First-principles data

amorphous SiO2 on amorphous InGaZnO4, Si atom (bonded to 4 O at 1.57 to 1.77 Å; 2.8 Å from the defect's centre; 4.6 Å into the amorphous SiO2 from the interface) at an O vacancy (charge +2; 3.2 Å into the amorphous SiO2 from the interface) in a stack
functional: PBEsol ΔSCF on HSE06 geometries
remark: atoms' shifts narrowly missed their lab check; one small model of the interface; includes a wider rearrangement of the stack; atoms move off their sites; the frozen core made Si's shifts 12% too large in test molecules
screening part of the defect-induced Si 2p core-level shift (same atom, with vs. without the defect): -0.08 eV